Simulation summary

compound  space group  method  average atomic basin volume of bismuth from Bader analysis [Å³]  average atomic basin volume of gold from Bader analysis [Å³]  average atomic basin volume of sulfur from Bader analysis [Å³]
BiAuS2  P1, triclinic  r2SCAN+rVV10  23.4  24.9  25.3